Computed values

| compound | symmetry | functional | film's extinction coefficient k at 365 nm | film's refractive index n at 365 nm |
|---|---|---|---|---|
| Ca₂In₃Pd₄ | C2/m | r²SCAN, with independent particles | 2.06 | 1.64 |